Computed values

1. a Si dangling bond (backed by two Si and one O) with B in place of the Si near the interface of HfO2 on Si(001), 0.5 Å into the Si from interface 1, the upper (001) face of Si against HfO2: HISS (remark: one site in one model; shallow levels aren't counted) Fermi-level-independent charge state within the band gap of Si 0.00 e
2. α-cristobalite SiO2(101) with 4.9 single silanols per nm², reaction O-SiH3* + H2O2 → O-SiH2(OOH)* + H2 (co-reactant's ligand exchange; following O-H* + SiH3(NiPr2) → O-SiH3* + HNiPr2; the grafted Si is bonded to one O of the surface), 1.63 nm² cell: RPBE//r2SCAN+rVV10 (remark: not checked against measurements) E_ads before reaction (negative = bound) -0.33 eV, overall reaction energy, from separated reactants to separated products -0.59 eV, energy of the separated products relative to the separated reactants, at the best site found -0.89 eV, energy of the adsorbed products relative to the separated reactants, before desorption -0.55 eV, energy needed to release the adsorbed product into the gas phase -0.04 eV
3. polar Pca2₁ HfO2 with cation-site fractions of 12.5% Y and 12.5% Ta, stress-free, one quasi-random Hf24Y4Ta4O64 cell: r2SCAN mean static relative permittivity at constant strain 23.4, static k value along the long a-axis at fixed strain 20.4, static dielectric tensor component ε22 at constant strain 25.8, εcc(0) at fixed strain, c being the polar axis 24.1
4. an interstitial O2 molecule in amorphous In-Ga-Zn oxide (In:Ga:Zn = 5:1:6): HSE06 (remark: a learned potential made the glass; not checked against measurements, and a related check on crystals missed) SD of ε(0/-2) over sites next to voids 0.17 eV, SD of ε(0/-1) over sites next to voids 0.05 eV, SD of ε(-1/-2) over sites next to voids 0.34 eV
5. Li2PdAl [No. 216]: r2SCAN (remark: not checked against measurements) dimensionless electron–phonon coupling λel-ph 0.384, λtr 0.404, ω_log 18.1 meV
6. gas-phase reaction [InMe2(OH)]2 → 2 InMe2(OH): a collision-limit estimate on CCSD(T)//PBE0-D3(BJ) (remark: not checked against measurements) log10 of the upper limit to the high-pressure-limit rate constant (s⁻¹) at 200 °C -2.4, log10 of the upper limit to the high-pressure-limit rate constant (s⁻¹) at 300 °C 1.5, log10 of the upper limit to the high-pressure-limit rate constant (s⁻¹) at 400 °C 4.2
7. 3-layer stack of BN in Ab Ca Ac stacking, sites lettered from the bottom, anions in capitals: LDA (remark: not checked against measurements) valence band maximum with respect to the top-surface vacuum level -6.134 eV, CB edge position vs. top vacuum level -1.927 eV
8. β-ZrF4(100) surface, reaction Zr* + 4 F* + 3 CH4(g) → Zr vacancy + ZrF(CH3)3(g) + 3 HF(g) at a top Zr atom (originally bonded to 6 F), 1.54 nm² cell: r2SCAN+rVV10 (remark: this method missed its lab check on which materials etch) net reaction energy per atom removed 10.89 eV
9. a-Ga-Zn-O (cation ratio Ga:Zn = 1:5), Ga atom (with a share of the trapped electrons; neighbours O at 1.84, 1.89 and 1.96 Å; nearest metal Zn at 2.35 Å; 3.86 Å from the defect) at interstitial H (charge -1; as a hydroxyl; nearest metals Zn at 2.4 Å, Zn at 2.4 Å, Zn at 2.4 Å, Ga at 2.9 Å and Zn at 2.9 Å): r2SCAN (remark: such values missed their lab check; a learned potential made the glass; metals trap two of the electrons, and in HSE06 such forms are almost never as stable as charge +1) NQCC C_Q for Ga-71 -25.0 MHz, asymmetry parameter η of the electric field gradient tensor 0.50
10. the gas-phase ion-pair formation e⁻ + MgI(OH) → Mg(OH)⁺ + I⁻ + e⁻: ωB97M-V//ωB97X-D3(BJ) (remark: not checked against measurements) thermodynamic energy threshold E_thr at 0 K 7.86 eV
11. baddeleyite-type HfO2, interstitial molybdenum (Mo_{i}), charge -3, spin 1/2, about C1 symmetry, nucleus: O with 3 Hf at 2.01 to 2.14 Å, 3.1 Å from the atom with the most spin: r2SCAN on HSE06 geometries (remark: this charge is never the stable one) nuclear quadrupole coupling constant of ¹⁷O 0.93 MHz, net unpaired spin inside the atomic Voronoi polyhedron 0.054 electrons
12. HCHO on the (0001) surface of ruthenium: r2SCAN+rVV10//rev-vdW-DF2 (remark: the same calculation in rev-vdW-DF2 missed its lab check on binding energies) harmonic Gibbs free energy of adsorption at 10 Pa and 200 °C -0.31 eV, harmonic Gibbs free energy of adsorption at 10 Pa and 300 °C -0.06 eV, harmonic Gibbs free energy of adsorption at 10 Pa and 400 °C 0.20 eV
13. In,Nb co-doped antipolar orthorhombic Pbca HfO2 with 6.25% In and 6.25% Nb on the cation sites, stress-free, one quasi-random Hf28In2Nb2O64 cell: HSE06 on r2SCAN+rVV10 geometries (remark: not checked against measurements) energy relative to the polar o-phase (Pca2_1) -9.3 meV per formula unit
14. Cu at the Σ9 symmetric tilt grain boundary with [1-10] tilt axis and (221) habit plane in fcc Al, one solute atom per 0.96 nm²: r2SCAN (remark: not checked against measurements) surface segregation energy from a substitutional site in bulk Al, solute left at its as-cleaved site (negative if bound) 0.22 eV
15. the reaction 3 Al(CH3CH(CH2)CH3)3(g) + Sc(N(CH3)2)3(g) → Al3Sc(s) + 9/2 CH3CH(CH3)CH3(g) + 9/2 CH3C(CH2)CH3(g) + 3 CH3NCH2(g) + 3/2 H2(g): ωB97M(2) with measured sublimation enthalpies and rev-vdW-DF2's formation energy of the solid (remark: the same calculation in ωB97M-V missed its lab check) reaction enthalpy at 298 K 2.47 eV
16. wurtzite GaN [No. 186], interstitial iridium (Ir_{i}), net spin 1 μB at charge 0 and 0 μB at charge -1: r2SCAN offset ΔQ of the potential energy curve minima for charge states 0 and -1 1.34 amu^½ Å, largest shift in atomic position between the relaxed 0 and -1 charge states 0.13 angstrom
17. AlCpCl2 adsorbed on Al/Co-terminated CoAl(110): rev-vdW-DF2 (remark: this method missed its lab check) ΔE_ads (negative for stable adsorption) -3.20 eV, formation energy relative to Al(s), CH4(g), HCl(g) and H2(g) 0.45 eV
18. (001)-oriented SrRuO3/P4mm-BaTiO3/SrRuO3 heterostructure with SrO-terminated electrodes under short-circuit boundary conditions, 9 cation planes thick, ending in TiO2, cubic perovskite SrRuO3 strained to fit the film, abrupt single-domain model, polarity named as it started: r2SCAN+rVV10 (remark: not checked against measurements; the film is so thin that its interfaces distort its middle; the film lost most of its polarization as it relaxed) out-of-plane electric field E_film (negative if opposed to the polarization P) -0.5 MV/cm
19. gas-phase ion-pair formation e⁻ + Mo(CO)2(PMe3) → Mo(CO)(PMe3)⁻ + CO⁺ + e⁻: B2GP-PLYP-D3(BJ)//ωB97X-D3(BJ) (remark: not checked against measurements; a ground state's spin is unsure) thermodynamic energy threshold E_thr at 0 K 16.35 eV
20. the first intermediate in the aqueous cleavage of the Si-Si bond of SiH2(OH)-SiF3 (a cluster model of silicon) by OH⁻, 3 further explicit waters, etchant at 1 mol/L, associative path; at this point: adduct: ωB97M-V/SMD//B3LYP-D4 Wiberg bond order (WBO) of the silicon–silicon bond to the leaving group 0.68, IAO partial charge of the central Si 1.04 e, charge of the departing Si atom in the intrinsic atomic orbital basis 1.39 e
21. ZrO2 in the tetragonal P42/nmc structure with Mn replacing 6.25% of the cations, charge-balanced by vacancies on 3.12% of the O sites, stress-free, one quasi-random Zr30Mn2O62 cell: r2SCAN+rVV10 Z*(Mn), mean 2.53 e, Z*(Zr), mean 5.38 e, Z*(O), mean -2.69 e
22. uncovered (100) face of Si0.5Ge0.5, reconstructed into asymmetric dimers with primitive (2×2) periodicity, C atom (bonded to 3 H and C) of intact adsorbed acetic acid, coverage 0.82 per nm²: r2SCAN+rVV10 (remark: one random arrangement of the alloy) interatomic distance between bonded C and H atoms 1.09 angstrom, C–C bond length 1.48 angstrom, vertical position with respect to the top non-H surface atom prior to adsorption 3.1 angstrom
23. zinc-blende InP, vacancy–hydrogen defect pair (V_{In}–H_{i}), charge -2, C3v symmetry, local vibrational mode: the highest of 3, mainly a stretch of P-H: HSE06 at r2SCAN's lattice harmonic vibrational frequency (64-site supercell, single k-point) 2385 cm^-1
24. amorphous Al2O3 with 7.2 OH per nm², reaction O-H* + MoO2Cl2 → O-MoO2Cl* + HCl at a full inhibitor layer of 1-octanethiol (bound by OctSH + OH* → C8H17S* + H2O; 4.5 per nm²), less one molecule per cell,, 1.11 nm² cell, gas at 10 Pa: transition-state theory on HSE06-D3(BJ)//r2SCAN+rVV10 (remark: not checked against measurements; one patch of a glass that a learned potential made; the slab has a lower form; with estimated vibrations) lg(r_net / s⁻¹) per site, competing pathways excluded, T = 250 °C 0.6, lg(r_net / s⁻¹) per site, competing pathways excluded, T = 400 °C 0.4, lg(r_net / s⁻¹) per site, competing pathways excluded, T = 550 °C 0.3